Simulation summary

non-crystalline InGaZnO4 carrying 6.9 OH per nm² of surface, surface Zn atom (bonded to 3 O, and to O of the adsorbate; 1.1 Å below the adsorbate-free surface's top heavy atom) beside the adsorbed product of the step O-ZnEt* + H2O → O-Zn(OH)* + C2H6 (earlier: ZnEt2 binds at O-H and loses Et as C2H6), 0.86 nm⁻² coverage
functional: r²SCAN ΔSCF on r²SCAN+rVV10 geometries
remark: its lab check passed, but had no case like this; one small patch, and a learned potential made the glass; the surface is metastable, as it has a lower form; its calibration, in a metal, may not carry over; the product may have lower forms
Zn 2p3/2 core-electron binding energy (CEBE) from the adsorbate-free substrate's vacuum level on a scale anchored to one measured line: 1026.21 eV

hydroxylated wurtzite ZnO(0001), with 5.6 bridging OH per nm², surface Zn atom (bonded to 3 O, and to F of the adsorbate; 1.5 Å below the adsorbate-free surface's top heavy atom) beside the adsorbed product of the step O-H* + WF6 → O-WF5* + HF, coverage 0.92 per nm²
functional: HSE06 ΔSCF on r²SCAN+rVV10 geometries
remark: its lab check passed, but had no case like this; the slab has an unscreened polarization field; the slab's own field lowers the top's lines by roughly 0.2 eV against the substrate's; its calibration, in a metal, may not carry over; the product may have lower forms
Zn 2p3/2 core-electron binding energy (CEBE) from the adsorbate-free substrate's vacuum level on a scale anchored to one measured line: 1024.26 eV